Calculated properties

B substituted at the Ta position in non-crystalline Ta50C25N25, average over sites by DFT-r2SCAN (remark: not checked against measurements; a learned potential made the glass; some hops differ from the host atom's; only 1 site gave a value; sites were chosen for an easy hop of the host's atom) => dopant–vacancy pair binding energy, adjacent Ta vacancy, positive if attractive -0.59 eV, ΔEa vs Ta self-diffusion, vacancy hop (barrier difference − binding) 0.55 eV
P substituted at the Ta position in non-crystalline Ta50Si20N30, average over sites by RPBE on r²SCAN geometries (remark: not checked against measurements; a learned potential made the glass; some hops don't start from their lowest state; some hops differ from the host atom's; only 2 sites gave a value; sites were chosen for an easy hop of the host's atom) => dopant–vacancy pair binding energy, adjacent Ta vacancy, positive if attractive 0.09 eV, ΔEa vs Ta self-diffusion, vacancy hop (barrier difference − binding) -1.54 eV
Bi substituted at the Ta position in non-crystalline Ta4N, average over sites by RPBE on r²SCAN geometries (remark: not checked against measurements; a learned potential made the glass; some hops differ from the host atom's; only 2 sites gave a value; sites were chosen for an easy hop of the host's atom) => dopant–vacancy pair binding energy, adjacent Ta vacancy, positive if attractive 0.64 eV